K4AgAuBiSb (space group Cm); PBEsol (remark: doubtful: it includes the strain energy of another functional's geometry); mixing energy relative to K4AgAuSb2 and K4AgAuBi2 in the C2/m structure: 0.790 meV atom⁻¹